compound	space group	theory	computed smallest valence-to-conduction band gap at the same k-point [eV]
CaTe	F-43m	HSE	3.887